| formula | symmetry | functional | result |
|---|---|---|---|
| GaB2P3 | P3m1 | DFT (PBEsol) | single-crystal elastic constant C44 78.41 GPa; ν_VRH 0.217; Vickers hardness (empirical model) 12.97 GPa; speed of sound (longitudinal, polycrystalline) 8.120 km/s; transverse sound velocity vt of the polycrystalline aggregate 4.879 km/s; Debye temperature derived from elastic moduli 664.5 K |
| K2NaLiS2 | P-4m2 | PET-MAD-S 1.6 (machine-learned potential) | single-crystal elastic constant C44 13.13 GPa; ν_VRH 0.279; speed of sound (longitudinal, polycrystalline) 4.855 km/s; transverse sound velocity vt of the polycrystalline aggregate 2.689 km/s; Debye temperature derived from elastic moduli 310.1 K |
| Sr3SbBr3 | Pm-3m | DFT (PBEsol) | single-crystal elastic constant C44 11.28 GPa; ν_VRH 0.246; speed of sound (longitudinal, polycrystalline) 3.583 km/s; transverse sound velocity vt of the polycrystalline aggregate 2.078 km/s; Debye temperature derived from elastic moduli 206.7 K |
| CaMgLa2 | Fm-3m | BLYP | single-crystal elastic constant C44 27.28 GPa; ν_VRH 0.278 |
| Ga2Al5P4As3 | R3m | PET-MAD-S 1.6 (machine-learned potential) | single-crystal elastic constant C44 39.32 GPa; ν_VRH 0.250; Vickers hardness (empirical model) 6.693 GPa; speed of sound (longitudinal, polycrystalline) 6.212 km/s; transverse sound velocity vt of the polycrystalline aggregate 3.588 km/s; Debye temperature derived from elastic moduli 426.7 K |
| Zr4SbC2As | P-6m2 | PET-OMAD-S (machine-learned potential) | single-crystal elastic constant C44 118.4 GPa; ν_VRH 0.261; speed of sound (longitudinal, polycrystalline) 5.959 km/s; transverse sound velocity vt of the polycrystalline aggregate 3.388 km/s; Debye temperature derived from elastic moduli 438.4 K |
| Hf2ZrVN4 | P3m1 | MACE-MPA-0 (machine-learned potential) | single-crystal elastic constant C44 111.3 GPa; ν_VRH 0.263; speed of sound (longitudinal, polycrystalline) 6.396 km/s; transverse sound velocity vt of the polycrystalline aggregate 3.628 km/s; Debye temperature derived from elastic moduli 538.3 K |
| BaZnAsH | P3m1 | MACE-MPA-0+D3(BJ) (machine-learned potential) | single-crystal elastic constant C44 43.88 GPa; ν_VRH 0.223; speed of sound (longitudinal, polycrystalline) 4.159 km/s; transverse sound velocity vt of the polycrystalline aggregate 2.484 km/s; Debye temperature derived from elastic moduli 300.1 K |
| SrNi | P63/mmc | HSE06 hybrid DFT | single-crystal elastic constant C44 19.39 GPa; ν_VRH 0.288; speed of sound (longitudinal, polycrystalline) 3.745 km/s; transverse sound velocity vt of the polycrystalline aggregate 2.044 km/s; Debye temperature derived from elastic moduli 231.7 K |
| Ti6HfSiC4 | P-6m2 | PET-MAD-S 1.6 (machine-learned potential) | single-crystal elastic constant C44 82.28 GPa; ν_VRH 0.250; speed of sound (longitudinal, polycrystalline) 6.981 km/s; transverse sound velocity vt of the polycrystalline aggregate 4.033 km/s; Debye temperature derived from elastic moduli 567.5 K |
| Ti5VAl2C4 | P3m1 | SevenNet-l3i5 (machine-learned potential) | single-crystal elastic constant C44 70.14 GPa; ν_VRH 0.266; speed of sound (longitudinal, polycrystalline) 7.721 km/s; transverse sound velocity vt of the polycrystalline aggregate 4.359 km/s; Debye temperature derived from elastic moduli 622.1 K |
| Nb2Mn3Sn | R-3m | MACE-MPA-0 (machine-learned potential) | single-crystal elastic constant C44 75.94 GPa; ν_VRH 0.285; speed of sound (longitudinal, polycrystalline) 5.294 km/s; transverse sound velocity vt of the polycrystalline aggregate 2.901 km/s; Debye temperature derived from elastic moduli 388.0 K |
| Sr2H2O2ClBr | P3m1 | SevenNet-0 (machine-learned potential) | single-crystal elastic constant C44 9.45 GPa; ν_VRH 0.313; speed of sound (longitudinal, polycrystalline) 3.854 km/s; transverse sound velocity vt of the polycrystalline aggregate 2.010 km/s; Debye temperature derived from elastic moduli 246.3 K |
| RuPtCoNi5 | P4/mmm | SevenNet-0 (machine-learned potential) | single-crystal elastic constant C44 98.98 GPa; ν_VRH 0.368; speed of sound (longitudinal, polycrystalline) 5.231 km/s; transverse sound velocity vt of the polycrystalline aggregate 2.388 km/s; Debye temperature derived from elastic moduli 350.8 K |
| WTi5 | R32 | EAM (force field) | single-crystal elastic constant C44 39.32 GPa; ν_VRH 0.347; speed of sound (longitudinal, polycrystalline) 5.185 km/s; transverse sound velocity vt of the polycrystalline aggregate 2.510 km/s; Debye temperature derived from elastic moduli 322.0 K |
| NiCuAl2 | Fm-3m | HSE06 hybrid DFT | single-crystal elastic constant C44 115.1 GPa; ν_VRH 0.299; speed of sound (longitudinal, polycrystalline) 6.376 km/s; transverse sound velocity vt of the polycrystalline aggregate 3.415 km/s; Debye temperature derived from elastic moduli 490.6 K |